Computed values

MACE-MPA-0 (machine-learned potential) predicts that ScInZr₂C₄ (Cmmm, #65) has a lowest zone-centre optic mode frequency (negative when imaginary) of 86.91 cm-1. PET-OMat-S (machine-learned potential) predicts that FeCoNiZnN (Pmmm) (remark: doubtful: the cell and its end members may not have kept one structure) has an energy relative to the composition-weighted average of Fe₂NiZnN and Co₂NiZnN in their P4/mmm forms of 6.425 meV atom⁻¹. SCAN+rVV10 gives ordered Sc₀.₅Al₀.₅N (Pmc2₁, #26) (remark: doubtful: it relaxed to a cell whose proportions differ from the given one's by over 8%) a calculated lowest direct band-gap energy E_dir of 3.291 eV. r²SCAN+D3(BJ) predicts that Ti₆Al₂N (Fm-3m, #225) has a heat of formation of -0.7 eV per atom.